With PBEsol on rescaled r2SCAN geometries, we obtain for the W-B pair (W on Cu's site and interstitial B) in Cu (space group Fm-3m) (108-site supercell, 2.28 Å apart, sharing 3 host neighbours, B beside 6 Cu) (remark: not checked against measurements; the lone B has another site of nearly the same energy) a binding energy of the complex (positive if association is favoured) of 0.475 eV.